Computed values

DFT (r2SCAN) predicts that the Y-Ta-Ga compound YTa2Ga4 in I4/mmm has a bulk modulus B_0 of 134 GPa.
DFT (r2SCAN) predicts that calcium cobalt silver nitride (Ca2CoAgN) in P4/mmm has an unscreened Drude plasma frequency ħω_p of 3.44 eV, a smallest principal Drude plasma energy ħω_p of 3.27 eV, a lowest-energy plasmon of 8.45 eV, a percentage of solar radiation absorbed by an opaque slab of 51 %, a T_lum (film thickness 10 nm) of 39 % and a spectral width of the hyperbolic regime of 0.00 eV.
r2SCAN+rVV10 predicts that cesium lead protactinium sulfide (Cs2Pb2PaS6) in C2/m has an optical reflectivity R at 450 nm of 24 %, an optical reflectivity R at 550 nm of 20 %, an optical reflectivity R at 633 nm of 17 % and an optical reflectivity R at 650 nm of 16 %.
DFT (r2SCAN) gives Sr4La2MgRu2O12 in P4/nmm a theoretical band gap of the insulating spin channel of 0.24 eV.
hybrid DFT (HSE06) predicts that potassium manganese oxide (K2Mn2O3) in P2_1/c has a theoretical minimum direct band gap of 2.67 eV.
DFT (r2SCAN) predicts that the Ta-V-Ga compound TaV2Ga2 in C2/m has an ε_1 at 633 nm of 2.4 and an Im(ε) at 633 nm of 24.
r2SCAN+rVV10 predicts that lanthanum yttrium telluride (LaYTe2) in R3m has a shear modulus of elasticity of 32.7 GPa, an elastic modulus of 83.5 GPa, a Poisson ratio (ν) of 0.28, a density ρ of 6.37 g cm⁻³, a bulk modulus under hydrostatic loading of 61.9 GPa and a universal anisotropy index A^U of 1.1.
r2SCAN+U predicts that LuTiO3 in Cc has a b-axis electron effective mass of 2.1 m_0 and an electron effective mass along [100] of 2.3 m_0.
DFT (r2SCAN) gives rubidium sodium tungsten oxide (Rb3NaW2O8) in P-3m1 a mean net atomic charge of Rb from Bader analysis of 0.88 e, a mean net atomic charge of Na from Bader analysis of 0.90 e, a mean net atomic charge of W from Bader analysis of 2.87 e and a mean net atomic charge of O from Bader analysis of -1.16 e.
DFT (r2SCAN) gives B3 H16 Li3 N2 in P2_1 a ΔH_f of -0.32 eV/atom.
DFT (r2SCAN) gives the Ta-Ni-Ir-Al compound TaNiIrAl in I-4m2 a shear modulus of elasticity of 86.8 GPa, an elastic modulus of 232 GPa, a Poisson ratio (ν) of 0.34, a density ρ of 13.4 g cm⁻³, a bulk modulus under hydrostatic loading of 234 GPa and a universal anisotropy index A^U of 0.55.
DFT (r2SCAN) gives NaSrB12 in Fm-3m an atomic volume of 10.3 Å³/atom.